Simulation summary

Crystal; System; Functional; Remark; Result
a-InGaO (In:Ga = 1:2); "Ga atom (with a share of the trapped electrons; neighbours O at 1.87, 1.89, 1.96 and 1.98 Å; nearest metal In at 2.71 Å; 1.7 Å from the defect) at an O vacancy (charge 0; the missing O was bonded to 1 In and 2 Ga; nearest metals Ga at 1.7 Å, In at 1.8 Å, Ga at 2.4 Å, Ga at 3.4 Å and Ga at 3.4 Å)"; r²SCAN ΔSCF; "not checked against measurements; a learned potential made the glass; it may ionize in a larger cell"; core-electron binding energy shift ΔCEBE of Ga 2p from the Ga mean in the defect-free film -1.08 eV
vapor-phase conversion of MoF5 and SiH2I2 into MoF4I and SiH2FI by exchange of ligands; -; PW6B95-D3(BJ)//ωB97X-D3(BJ); not checked against measurements; enthalpy of activation at 298 K (doublet pathway, from separated reactants) 1.6 kJ/mol
gaseous MoMe(CO); name: carbonyl(methyl)molybdenum; G0W0@ωB97X-D3(BJ)//ωB97X-D3(BJ); not checked against measurements; ionization energy of occupied level 13, counted from the highest, degenerate levels grouped 35.6 eV
antipolar o-HfO2 (001) film (Pbca, freestanding, 6 cation layers thick); hkl for a 10.0 × 5.2 × 5.0 Å cell, adsorbate-free, 2 Hf → La substitution + 1 O vacancy per 52 Å² cell, La in cation layer 2 (surface = 1); PBEsol on r²SCAN+rVV10 geometries; "the same calculation in r2SCAN+rVV10 missed its lab check; includes a lasting rearrangement of the host"; energy of segregation from the slab's innermost layers (negative when energetically favourable) -0.356 eV per La